Computed values

Crystal  Case  Method  Remark  Stable charge across the gap of Ge [e]
Ge_2O≡Ge• dangling bond with added SH, near the Al2O3/Ge(001) interface  distance from interface 1 0.8 Å, within Ge, upper (001) face adjoining Al2O3  HSE06  one site in one model; shallow levels aren't counted; a lower structure may be missing  0.00